Simulation summary

Within r2SCAN+rVV10, Eu1 Ge1 K2 Se5 [P21/c] is found to have a gap slope with pressure of 42.2 meV/GPa, a calculated gap slope with log volume of -1.19 eV, a calculated least direct gap slope with log volume of -1.21 eV, a log moment slope with log volume of 0.00 and a hydrostatic bulk modulus of 28.3 GPa.
Within r2SCAN+rVV10, As4 La2 Y1 Zr1 [P2/m] is found to have a bulk modulus of 88 GPa.
Cd3 Se1 Te2 [Cc] was studied in r2SCAN+rVV10, where its bulk over shear modulus equals 3.32, its longitudinal sound speed equals 3.36 km/s, its transverse sound speed equals 1.56 km/s, its mean sound speed equals 1.75 km/s, its Debye temperature equals 164 K and its minimum lattice thermal conductivity equals 0.35 W/(m K).
Ag5 Sr2 Zn2 [P4/mmm] was studied in r²SCAN (remark: elastically unstable), where its density equals 7.08 g/cm³.